DFT results

r2SCAN on HSE06 geometries gives In_Hf-Va_O in monoclinic HfO2 (P21/c) (charge -2, spin 1/2, on the O site with 3 Hf at a mean 2.08 Å, about C1 symmetry, nucleus: Hf with 7 O at 2.08 to 2.23 Å, 3.33 Å from the atom with the most spin) (remark: hardly checked against measurements for such a metal; the orbital term is left out, and may be large; the isotropic part lacks core polarization) a Hf-177 isotropic HFCC of -18.3 MHz and a ¹⁷⁷Hf anisotropic hyperfine parameter b (A∥ = a + 2b) of 3.05 MHz.